Computed values

r2SCAN+rVV10 predicts that the reaction O-HfCl3* + O → O-HfOCl2* + Cl (ligand's substitution by a radical; following O-H* + HfCl4 → O-HfCl3* + HCl; the grafted Hf is bonded to one O and one OH of the surface) on α-cristobalite SiO2(101) with 4.9 Q3 silanols (single Si-OH) per nm² (periodic surface cell, 1.63 nm²) has a Hf-O internuclear distance across the new bond in the optimized product structure of 1.97 Å.